DFT results

oxygen vacancy with 2 incorporated hydrogen atoms near the interface of amorphous HfO2 on amorphous In2O3, 6.5 Å into the amorphous In2O3 from interface 1
functional: r2SCAN
remark: one site in one model; shallow levels aren't counted; the passivant doesn't stay bonded at the defect; a nearby site is lower; a lower state of another sort isn't counted; includes a wider rearrangement of the stack
stable charge state across the a-In2O3 band gap: 4 e

amorphous In-Ga-O with In:Ga = 1:1, 16 non-hydroxyl O atoms (those within 4 Å of the defect) at an O vacancy holding two H (charge +2; as one H on metal and a hydroxyl; the missing O was bonded to 1 In and 2 Ga; nearest metals Ga at 1.8 Å, Ga at 1.9 Å, In at 2.4 Å, Ga at 3.4 Å and In at 3.8 Å)
functional: r2SCAN
remark: not checked against measurements; a learned potential made the glass; without the cell's charged background, about 0.2 eV higher per unit of positive charge
average initial-state O 1s core-level binding energy shift relative to the same atoms in the defect-free structure: 0.29 eV

gas-phase dissociative electron attachment e⁻ + RuMeF2 → RuMeF⁻ + F
functional: r2SCAN-D4//ωB97X-D3(BJ)
remark: not checked against measurements; a structure keeps a stray imaginary mode
thermochemical threshold at 0 K: 3.28 eV

amorphous In-Zn-O with In:Zn = 1:1, Zn atom (neighbours O at 1.86, 2.00, 2.02 and 2.05 Å; nearest metal Zn at 3.01 Å), defect-free, quenched sample 1
functional: r2SCAN
remark: not checked against measurements; a learned potential made the glass
Zn 1s binding energy shift without final-state effects, relative to the Zn average in the defect-free film: -0.29 eV

RhH(CO)4 + HCOOH → Rh(HCOO)(CO)4 + H2 (gas-phase protonolysis)
functional: CCSD(T)//ωB97X-D3(BJ)
remark: the same calculation in ωB97M-V missed its lab check on transition metals' reaction enthalpies
ΔH_rxn at 298 K: 50.4 kJ mol⁻¹

bcc Mo(110) / 15.5 O atoms per nm² / hcp Ru(0001) junction, listed from the bottom up, matched at 14:15 surface cells, strained by up to 1.4%, each crystal's close-packed rows turned from the last one's by 11°
functional: PBEsol
remark: the same calculation in r2SCAN missed its lab check; an idealized interface; a lower structure may exist
W_sep,min: 1.69 J/m2

AlN (wurtzite), Zn content 25% and Hf content 25% of cation sites, stress-free, one quasi-random Al24Zn12Hf12N48 cell
functional: HSE06
remark: this method missed its lab check
calculated band gap (counting any defect levels): 3.01 eV

the aqueous equilibrium [Ru(NH3)3(H2O)3]²⁺ + NH3 ⇌ [Ru(NH3)4(H2O)2]²⁺ + H2O
functional: DLPNO-CCSD(T)/CBS//B3LYP-D4 plus ωB97M-V/SMD solvation with no outer waters
remark: the same calculation in ωB97M-V/SMD missed its lab check; the method's mean absolute error on like measurements is 9.5 log units
common logarithm of the equilibrium binding constant at 25 °C: 7.8

a-InGaZnO4 (cooling rate 270 K/ps), Ga atom (bonded to 4 O; 3.35 Å from the defect) at an O vacancy (charge +2; the missing O was bonded to 2 In, 1 Ga and 1 Zn; nearest metals In at 2.3 Å, Zn at 2.5 Å, In at 3.0 Å, Ga at 3.3 Å and Ga at 3.4 Å)
functional: LAK on r2SCAN geometries
remark: such values missed their lab check; a learned potential made the glass; includes a lasting rearrangement of the glass
gallium-71 quadrupolar coupling C_Q: 26.6 MHz

hydroxylated wurtzite ZnO(0001), with 5.6 bridging OH per nm², reaction OH* + BuSH → SBu* + H2O (BuSH = butanethiol), 1.08 nm² cell, gas at 10 Pa
functional: transition-state theory on rev-vdW-DF2//r2SCAN+rVV10
remark: not checked against measurements; an upper limit; the polar slab has an unscreened field; with estimated vibrations
Arrhenius-form activation energy for release of the gaseous product from the surface at 250 °C: 1.01 eV
log10 k in s⁻¹ for the product desorption step at 250 °C: 6.1

otherwise clean silicon (001) surface with 2×1 periodicity and a single phosphorus atom immediately below the reaction site, reaction SiH2Cl* → SiH2* + Cl* (decomposition of an adsorbed fragment; the group's Cl moves to a surface Si atom that is three or more bonds from its site, and its Si atom bonds to a surface Si atom that is two bonds from its site) at the two atoms of one dimer (Si-SiH2Cl and Si-Cl), 2.36 nm² cell
functional: r2SCAN+rVV10
remark: this method missed its lab check on barriers; a state with two lone dangling bonds may have a lower, spin-polarized form; its electronic state is in doubt
reverse activation barrier Ea(rev): 1.33 eV

interstitial H in amorphous In-Ga oxide (In:Ga = 2:1), mean over sites
functional: HSE06
remark: a learned potential made the glass; not checked against measurements; the RPA puts such levels lower in energy
position of the (+1/-1) defect level below the bottom of the conduction band (hydride centres only in the -1 state): -1.15 eV

hydroxylated α-cristobalite SiO2(101) with 4.9 single silanols per nm², reaction O-SiMe2(NMe2)* + iPrOH → O-SiMe2(OiPr)* + HNMe2 (co-reactant's ligand exchange; following O-H* + SiMe2(NMe2)2 → O-SiMe2(NMe2)* + HNMe2; the grafted Si is bonded to one O of the surface), 1.63 nm² cell
functional: rev-vdW-DF2//r2SCAN+rVV10
remark: r2SCAN+rVV10 missed its lab check on barriers; a higher saddle may lie on the way
activation barrier relative to the adsorbed state: 1.34 eV
ETS relative to separated reactants: 0.47 eV
Ea,rev (from adsorbed products): 1.17 eV

Σ9 (111)/(-1-15)[1-10] asymmetric tilt grain boundary in CsCl-type RhAl
functional: r2SCAN
remark: not checked against measurements
work of separation: 3.16 J/m2

HCN adsorbed on Si-terminated ZrSi2(021) (axes c < a < b)
functional: detailed balance with unit sticking on optB88-vdW//rev-vdW-DF2
remark: the same calculation in rev-vdW-DF2 missed its lab check on binding energies
log10 k_des (s⁻¹) at 200 °C: -1.3
log10 k_des (s⁻¹) at 300 °C: 1.9
log10 k_des (s⁻¹) at 400 °C: 4.1

scandium–palladium neutral-atom pair in isolation, lowest electronic state found
functional: scalar-relativistic r2SCAN
energy of the highest occupied orbital at an internuclear distance of 2 Å: -3.54 eV

extra magnesium atom in compacted amorphous SiO2, charge +2, mean over cells
functional: DD-PBE0 on r2SCAN geometries
remark: not checked against measurements; the glass is a bond-switching model
barrier to diffuse 10 Å from its lowest-energy site: 1.30 eV

a-Si3N4 surface bearing 4.3 NH2 groups and 4.3 NH groups per nm², reaction CHO2* + H* → H2 + CO2* at a full inhibitor layer of HCOOH (bound by HCOOH + NH2* → CHO2* + NH3; 4.3 per nm²), 1.16 nm² cell
functional: transition-state theory on r2SCAN+rVV10
remark: this method missed its lab check on layers' densities and losses; its edge-sharing tetrahedra may be unusually reactive; one patch of a glass that a learned potential made; the loss may only thin the layer; the slab has a lower form
log10 of the net rate per site in s⁻¹ at 150 °C, ignoring competing reactions: -28.2
log10 of the net rate per site in s⁻¹ at 250 °C, ignoring competing reactions: -20.2
log10 of the net rate per site in s⁻¹ at 350 °C, ignoring competing reactions: -14.8
log10 of the net rate per site in s⁻¹ at 450 °C, ignoring competing reactions: -10.8

gas-phase unimolecular decomposition of the Ru(CO)(N2) cation to the Ru(CO) cation and neutral N2
functional: ωB97M-V//ωB97X-D3(BJ)
remark: not checked against measurements
ΔE of dissociation at 0 K: 0.90 eV

gaseous Sc(OMe)2⁻, singlet, anion of: dimethoxoscandium
functional: ωB97X-D3(BJ)
Sc partial atomic charge (Hirshfeld): -0.19 e
net charge of each methoxo ligand from Hirshfeld analysis: -0.40 e

the gas-phase dissociation ZrH2⁻ → ZrH + H⁻
functional: ωB97M-V//ωB97X-D3(BJ)
remark: not checked against measurements; a ground state's spin is unsure
ΔE of dissociation at 0 K: 2.99 eV

FeB-type HfSi in Pnma
functional: rev-vdW-DF2
d_min(Hf-Hf): 3.337 Å
closest Hf-Si contact: 2.695 Å
d_min(Si-Si): 2.473 Å

hafnon (HfSiO4), W interstitial, in the growth that favours it most, with chemical potentials relative to the elements of 0 eV for W
functional: r2SCAN with HSE06 band edges
remark: a lower state may be missing; not checked against measurements
defect formation energy at mid-gap: 7.45 eV

reaction of H3PO4 with Sn(OH)3(OIn(OH)2(H2O)) in aqueous solution to form P(O)(OH)2(OIn(OH)2(H2O)) and Sn(OH)4, undissociated molecules at 1 mol/L in pure water, no explicit solvent
functional: ωB97M-V/C-PCM//B3LYP-D4
remark: checked against only a few measurements
reaction free energy at 25 °C: -33.8 kJ mol⁻¹